Simulation summary

At the r2SCAN+rVV10 level, a surface Si atom (bonded to Si and 2 Ti, and to F and Mo of the adsorbate; 0.6 Å above the adsorbate-free surface's top heavy atom) beside intact adsorbed MoF6 on clean C54 TiSi$_2$(001) surface (surface concentration Γ = 0.64 nm⁻²) (remark: the thin slab distorts; the surface is metastable, as it has a lower form; partly dissociated, with a bond stretched by over 18%; at best metastable, as a reacted form is lower; a bond of the surface opens) shows a bond distance R(Si–Si) of 2.45 angstrom, a distance from Si to its nearest bonded Ti neighbour of 2.54 angstrom, a longest Si–Ti bond length of 2.84 angstrom, a substrate–adsorbate bond distance d(Si–F) of 1.72 angstrom and a substrate–adsorbate bond distance d(Si–Mo) of 2.49 angstrom.